First-principles data

Nb substituting for Cd in Cu2CdSiS4 (Pmn21) (1 in 4) was studied in DD-RSH-CAM, where its calculated E_LUMO − E_HOMO equals 1.269 eV, its total spin magnetic moment of the cell equals 1 μB and its largest local spin magnetic moment μ_spin equals 0.684 μB.
Within GGA-PBEsol, a Ga dopant on a Mg site (Ga_Mg) in cubic magnesium germanide (sublattice concentration 1/16) is found to have a calculated E_LUMO − E_HOMO of 0.000 eV.
Within GGA-PBEsol, Mn substituting for V in TiVO3 (R3c) (1 in 8) is found to have a calculated E_LUMO − E_HOMO of 0.176 eV.
A Hg dopant on an In site (Hg_In) (site 1 of 2) in Br3CsIn (I4/mmm) (sublattice concentration 1/6) was studied in LDA, where its calculated E_LUMO − E_HOMO equals 0.000 eV.
Within r²SCAN, a B dopant on a Hg site (B_Hg) in cinnabar-type mercuric selenide (P3221) (sublattice concentration 1/12) is found to have a calculated E_LUMO − E_HOMO of 0.000 eV.
Within r2SCANh, KO8S2V (R-3) is found to have a calculated E_LUMO − E_HOMO of 2.484 eV and a largest local spin magnetic moment μ_spin of 1.685 μB.
Within HSE06, a F dopant on an O site (F_O) (site 5 of 6) in MgO4SnZn (Cm) (sublattice concentration 1/16) is found to have a calculated E_LUMO − E_HOMO of 0.000 eV.
Within HSE06, Bi substituting for Te (next to 2 Hf and 1 Pt) in a sheet of Hf2PtSe4Te2 (1 in 10) is found to have a calculated E_LUMO − E_HOMO of 0.000 eV.
Within r²SCAN, a Mg dopant on a Mn site (Mg_Mn) in AlFe2Mn (I4/mmm) (sublattice concentration 1/8) (remark: doubtful) is found to have a calculated E_LUMO − E_HOMO of 0.000 eV.
Within DD-r2SCANH, neutral antisite Cd on the Te sublattice (Cd_Te) (site 2 of 5) in Cd4Mg2SeTe5 (P3m1) (48 atoms per supercell) (remark: doubtful: the k-points may have missed a band edge, or a crossing of bands) is found to have a calculated E_LUMO − E_HOMO of 0.334 eV.
Within GGA-PBEsol, neutral antisite Ga on the As sublattice (Ga_As) (next to 3 B) in ordered In0.5Ga0.5BAs2 (P1) (32 atoms per supercell) is found to have a calculated E_LUMO − E_HOMO of 0.000 eV.
A neutral As vacancy in Ba2HgAsBi (Cc) (30-atom cell) was studied in r²SCAN, where its calculated E_LUMO − E_HOMO equals 0.000 eV.
A neutral vacant Se site (Va_Se) (site 2 of 5) in ordered HfS0.5Se1.25Te0.25 (Pm) (48 atoms per supercell) was studied in HSE06+D3(BJ), where its calculated E_LUMO − E_HOMO equals 0.000 eV.
AgGaO4Zn2 (I-42m) was studied in vdW-DF-C09, where its calculated E_LUMO − E_HOMO equals 0.032 eV.
A Re dopant on an In site (Re_In) in wurtzite indium(III) phosphide (P63mc) (sublattice concentration 1/18) was studied in WC, where its calculated E_LUMO − E_HOMO equals 0.100 eV.
Within HSE06, Cs2O13V5 (I4mm) is found to have a calculated E_LUMO − E_HOMO of 2.212 eV and a largest local spin magnetic moment μ_spin of 0.707 μB.